First-principles data

Sc₂InAl₂N₅ (R3m, no. 160), ordered R3m structure with 12% unlike-atom pairs; r²SCAN (remark: doubtful: it includes the strain energy of another functional's geometry); relative energy vs. the R3̄m ordering with 0% heteroatomic pairs: -9.134 meV atom⁻¹